{"formula": "a-HfO2 (6.7 OH/nm²)", "case": "Si atom (in CH3Cl2Si; bonded to C and 2 Cl, and to O of the surface) of reacted SiMeCl3 (split into CH3Cl2Si (on O) and Cl (on Hf)), coverage = 0.84/nm2", "xc": "HSE06 ΔSCF on r2SCAN+rVV10 geometries", "remark": "not checked against measurements; one small patch, and a learned potential made the glass; other products may be lower", "core-level Si 2p3/2 binding-energy shift (relative to Si bonded to C and 3 Cl in gaseous SiMeCl3) [eV]": -1.85}